Crystal  Space group  Case  Theory  Remark  Result
H  Pa-3  -  r²SCAN+rVV10  -  VB1–VB2 splitting 0.00 eV
ordered BaSr₁.₅Ca₀.₅MgSi₂O₈  Pm, #6  -  r²SCAN  -  hole effective mass along the a axis 2.0 mₑ; b-axis hole effective mass 9.9 mₑ; c-axis hole effective mass 10 mₑ
Cs3Ce3ThSe8  R-3m  -  r²SCAN+rVV10  -  magnetization M 0.07 μB per atom
Ca₂Co(CN)₂  Ibam, #72  -  r²SCAN  -  E_form -0.68 eV per atom
Co4N  Pm-3m  -  r²SCAN  -  wavelength of the reflectance dip 490 nm; R at the reflectance dip 40 %
VMoSe₄  P6̄m2, #187  -  r²SCAN+rVV10  -  nearest-neighbour bond length d(V–Se) 2.49 Å; nearest-neighbour bond length d(Mo–Se) 2.53 Å
Sc₆SnAs₂S₃  C2/m, #12  -  r²SCAN  -  electric field gradient V_zz at Sn 8.33 ×10²¹ V/m²; Sn-site field-gradient asymmetry parameter 0.48; electric field gradient V_zz at As 0.75 ×10²¹ V/m²; As-site field-gradient asymmetry parameter 0.63; size of the As NMR quadrupolar coupling C_Q 5.62 MHz; highest NQR transition frequency for As 2.99 MHz
chromium antimonate  P2₁/c, #14  -  r²SCAN+U  -  max. atomic-sphere spin moment m_s 2.43 Bohr magnetons; energy difference E_non-AM − E_AM between the most stable non-altermagnetic and altermagnetic orders -1.4 meV per magnetic atom
Y₆Al₂N  Fm3̄m, #225  -  r²SCAN  -  calculated bandgap energy 0.00 eV
Ta₄RhPt₃  C2/m, #12  -  r²SCAN  -  E_form -0.66 eV per atom
RbUS₃  Pm3̄m, #221  -  r²SCAN+rVV10  -  calculated minimum direct band gap 1.01 eV
CsBiP₂S₆  P2₁, #4  -  r²SCAN+rVV10  -  electron effective mass along b 2.7 mₑ; electron effective mass perpendicular to the bc plane 10 mₑ; electron mass parallel to the c-axis 39 mₑ
Tl₂InPaSe₄  P2/m, #10  -  r²SCAN+rVV10  -  unscreened plasma frequency 1.71 eV; rms electron group velocity at E_F 2.82 ×10⁵ m/s; ρ_0λ product 51.7 ×10⁻¹⁶ Ω m²; plasma frequency along the direction where it is lowest 0.86 eV; largest principal plasma frequency 2.31 eV; best-axis ρλ 28.2 ×10⁻¹⁶ Ω m²
La₂Pd₄AgSn₃  P4̄m2, #115  -  r²SCAN  -  absorptive part of the interband relative permittivity at 3 eV 8.8; absorptive part of the interband relative permittivity at 5 eV 6.5
Zr₂NbRu  P4/mmm, #123  -  r²SCAN  -  optical absorption per unit volume of a small spherical particle in water between 400 and 700 nm 13 μm²/μm³; optical absorption per unit volume of a small spherical particle in water between 700 and 1350 nm 4.5 μm²/μm³
Hf₂Nb₂Al₃  P6/mmm, #191  -  r²SCAN  -  absorptive part of the interband relative permittivity at 0.5 eV 77; absorptive part of the interband relative permittivity at 0.75 eV 55; absorptive part of the interband relative permittivity at 1 eV 51; absorptive part of the interband relative permittivity at 1.25 eV 34; absorptive part of the interband relative permittivity at 1.5 eV 28; absorptive part of the interband relative permittivity at 2 eV 29
NiPt₂  C2/m, #12  -  r²SCAN  -  average partial charge on nickel by Bader partitioning 0.47 e; average partial charge on platinum by Bader partitioning -0.24 e
CsAg₂AuS₂  C2/m, #12  -  r²SCAN+rVV10  -  CBM effective mass 0.54 mₑ
MgRhPuO6  P-31c  -  r²SCAN+U  -  average Bader volume per Mg atom 4.8 Å^3; average Bader volume per Rh atom 11.1 Å^3; average Bader volume per Pu atom 13.1 Å^3; average Bader volume per O atom 12.6 Å^3
Ti₅Ru₃  P4/mmm, #123  99Ru Mössbauer spectrum  r²SCAN  -  average isomer shift relative to Ru metal 0.05 mm/s
Sc₃Cu₈  C2/m, #12  -  r²SCAN  -  worst-axis ρ_0λ 27.7 ×10⁻¹⁶ Ω m²
alpha-ThSi2-type americium disilicide  -  -  r²SCAN  -  average Bader volume per Am atom 20.8 Å^3; average Bader volume per Si atom 18.8 Å^3
LaAgAu  Pmma  -  r²SCAN  -  electronic DOS at the Fermi energy 0.76 per eV per atom
RbCoNpN3  P-1  -  r²SCAN  -  magnetization M 0.00 μB per atom
CsNaTlAs  Imm2, #44  -  r²SCAN+rVV10  -  energy above the hull (EAH) 89 meV atom⁻¹; cohesive energy (E_coh) 2.21 eV per atom; ρ 4.95 g/cm3; energy of formation including the spin-orbit interaction -0.386 eV per atom
Ca₃Ni₂Zn₄  C2/m, #12  -  r²SCAN  -  bulk modulus 52 GPa
Ho₃Ag₄Sn₄  Immm, #71  -  r²SCAN  -  electric field gradient V_zz at Ag -3.06 ×10²¹ V/m²; Ag-site field-gradient asymmetry parameter 0.32
K₂Hf₂S₅  C2/c, #15  -  r²SCAN+rVV10  -  SOC-corrected cohesive energy 5.04 eV per atom
Ba₂RhPtZn₆  Fm3̄m, #225  -  r²SCAN  -  unscreened Drude ħω_p 3.54 eV; lowest plasmon energy 10.62 eV; fraction of incident sunlight absorbed by an opaque specimen 59 %; visible light transmission (VLT) through a 10 nm film 38 %; average interband dielectric loss factor ε″ over the 800–2500 nm band 7.7
iron monosilicide  C2/m, #12  -  r²SCAN  -  worst-axis ρ_0λ 103 ×10⁻¹⁶ Ω m²
C₁₇H₁₅N₃O₄S  P1̄, #2  -  r²SCAN+rVV10 shifted to the HSE06 gap  -  long-wavelength limit of the optical refractive index n_∞ 1.87; clamped-ion dielectric permittivity ε(∞) 3.50; real part of the complex refractive index at 589 nm 1.96; birefringence in the long-wavelength limit 0.401; birefringence at a wavelength of 589 nm 0.515; Abbe coefficient 10
K₃Nd₃PaS₈  R3̄m, #166  -  r²SCAN+rVV10 shifted to the HSE06 gap  4f levels left out  calculated energy difference ΔE (absorption onset minus band gap) 0.22 eV; direct-transition absorption onset at α = 10 × 10⁴ cm⁻¹ 4.49 eV; coefficient of direct absorption for 589 nm light 2.1 per μm; theoretical maximum power conversion efficiency of a 0.5 μm thick solar cell from direct absorption 18.7 %